Task: estimate the PBE result for HfNb<sub>2</sub>CN<sub>2</sub> (P3m1) ([1-100]–[0001] shear strain: +6.75%).
Answer: mean density of states in a window of roughly ±0.2 eV centred on E<sub>F</sub> 0.402 states/eV per atom

Task: estimate the r2SCAN result for GaP (R-3m) ((11-20) plane strained biaxially by +0.5%).
Answer: energy difference ΔE with respect to the unstrained lattice 0.606 meV atom⁻¹ and average in-plane stress (tensile positive) 0.947 GPa

Task: estimate the PET-OMAD-S+D3(BJ) (machine-learned potential) result for Hf3ZrS5Se3 (Pm) (+1.5% uniaxial strain along [100]).
Answer: average volume per atom 21.3 A^3/atom

Task: estimate the PBE+D3(BJ) result for InTe (C2/m) ((001) plane strained biaxially by -4.5%).
Answer: unit-cell parameter a 11.84 Å, lattice constant b 4.253 Å, c-axis length 5.242 Å, mass density 6.471 g/cc, average nearest-neighbor distance 2.829 Å and minimum distance from Te to its nearest neighbors 2.870 Å
In the lab, unstrained InTe (I4/mcm) shows a density of 6.29 g/cm³ (298 K).

Q: What does PBE give for YGaN<sub>2</sub> (P4/mmm)?
A: The average volume per atom is 12.9 A^3/atom.

Task: estimate the PBEsol result for MnFe<sub>2</sub>Ni<sub>3</sub> (P4/mmm) ((001) plane strained biaxially by +0.8%).
Answer: net magnetic moment μ 1.23 μ_B/atom

Q: What does SevenNet-l3i5 (machine-learned potential) give for PdIn3 (I4/mmm)?
A: The E<sub>form</sub> is -0.10 eV/atom.

Q: What does MACE-MPA-0 (machine-learned potential) give for ordered Al0.5In0.5GaO3 (Cm)?
A: The G<sub>VRH</sub> is 50.68 GPa, the E<sub>VRH</sub> is 129.7 GPa, the Poisson's ratio (Hill) is 0.280, the polycrystalline longitudinal elastic wave velocity v<sub>l</sub> is 5.559 km/s, the aggregate shear-wave velocity V<sub>S</sub> is 3.074 km/s and the Θ<sub>D</sub> (elastic) is 449.4 K.